According to HSE06 on r2SCAN geometries, a Ga atom (bonded to 4 O; 2.93 Å from the defect) at an O vacancy holding two H (charge +2; as one H on metal and a hydroxyl; the missing O was bonded to 2 In and 1 Ga; nearest metals Ga at 1.8 Å, In at 2.1 Å, In at 2.5 Å, Ga at 2.9 Å and Zn at 3.1 Å) in amorphous multicomponent oxide with In, Ga and Zn cations in a mole ratio of 2:3:1 (remark: such values missed their lab check; a learned potential made the glass) has a quadrupole coupling C_Q of ⁷¹Ga of 8.8 MHz.
According to r2SCAN+rVV10, a shorted capacitor of polar (Pca21) Hf0.5Zr0.5O2 (001) between Mo(110) electrodes (8 cation planes thick, ordered alloy, bcc Mo strained to fit the film, abrupt single-domain model, polarization counted from cubic fluorite, with V in place of all the outermost cations and 1/2 O added for each outermost cation at its top interface, polarized toward the top interface, planes counted from the interface that the polarization points away from) (remark: not checked against measurements) has a mean cation Bader charge in cation plane 7 of 2.66 e and a mean cation Bader charge in cation plane 8 of 1.86 e.